Simulation summary

cubic Ca2AlTaO6 [Fm-3m] by DFT (LDA) -> directionally averaged hole effective mass (harmonic mean) 1.095 m0, highest zone-center phonon frequency of the computed cell 944.2 cm⁻¹
Li6NI3 [P-3m1] by DFT (r2SCAN) -> directionally averaged hole effective mass (harmonic mean) 1.249 m0
KZnSH [R-3m] by r2SCAN+D3(BJ)-ATM+SOC -> directionally averaged hole effective mass (harmonic mean) 0.785 m0
rhombohedral HgAl2Se2 [R-3m] by DFT (PBEsol) (remark: doubtful: it relaxed to a cell whose proportions differ from the given one's by over 8%) -> directionally averaged hole effective mass (harmonic mean) 0.469 m0, GH 9.38 GPa, Young's modulus (Voigt–Reuss–Hill average) 24.29 GPa, elastic stiffness coefficient c11 66.08 GPa, elastic stiffness coefficient c12 18.36 GPa
tetragonal ordered Sr0.5Ca0.5NbNO2 [I4mm] by DFT (r2SCAN) -> directionally averaged hole effective mass (harmonic mean) 0.733 m0, highest zone-center phonon frequency of the computed cell 937.9 cm⁻¹
orthorhombic ordered Sc0.4Ga0.6N [Imm2] by vdW-DF-cx -> directionally averaged hole effective mass (harmonic mean) 0.741 m0
orthorhombic ordered Mg0.25Cd0.25Zn0.5O [Pmm2] by vdW-DF2 (remark: doubtful) -> directionally averaged hole effective mass (harmonic mean) 1.629 m0
monoclinic ordered Mg0.25Zn0.75Se0.5Te0.5 [Cm] by DFT (PBEsol) -> directionally averaged hole effective mass (harmonic mean) 0.251 m0, GH 21.02 GPa, Young's modulus (Voigt–Reuss–Hill average) 55.50 GPa, νH 0.320, isotropic aggregate VP 3.975 km/s
orthorhombic BaCaCdSe3 [Cmcm] by DFT (PBEsol) -> directionally averaged hole effective mass (harmonic mean) 0.406 m0
tetragonal Be2Zn3S4Se [I-4m2] by DFT (PBEsol) -> directionally averaged hole effective mass (harmonic mean) 0.412 m0, GH 42.40 GPa, Young's modulus (Voigt–Reuss–Hill average) 108.5 GPa, elastic stiffness coefficient c11 146.2 GPa, elastic stiffness coefficient c12 34.30 GPa
CsNaAg2Se2 [P-3m1] by LMBJ -> directionally averaged hole effective mass (harmonic mean) 0.357 m0
Ba2ScNaO4 [P4/mmm] by SCAN+rVV10 -> directionally averaged hole effective mass (harmonic mean) 0.868 m0
monoclinic KTlPdCl3Br [Pm] by DFT (r2SCAN) (remark: doubtful) -> directionally averaged hole effective mass (harmonic mean) 1.470 m0
monoclinic Lu3CuAg2O6 [C2/m] by r2SCAN+rVV10 (remark: doubtful) -> directionally averaged hole effective mass (harmonic mean) 3.973 m0
orthorhombic Al3P2As [Imm2] by DFT (r2SCAN) -> directionally averaged hole effective mass (harmonic mean) 0.366 m0
orthorhombic Mg2CdTe2Se [Cmc21] by mTASK -> directionally averaged hole effective mass (harmonic mean) 0.585 m0